First-principles data

CdHgSeTe (#160) / PET-MAD-S 1.6 (machine-learned potential) / lowest optical phonon at the zone centre (negative if imaginary) 24.97 cm⁻¹
silica (#1), -1.2% biaxial strain in the (001) plane / DFT-PBE (remark: doubtful) / hole mass (harmonic mean over directions) 5.006 m_e